With r²SCAN+D3(BJ), we obtain for Zn4TeSeCl4 (#12) an average distance from Te to its 6 nearest neighbors of 2.790 Å.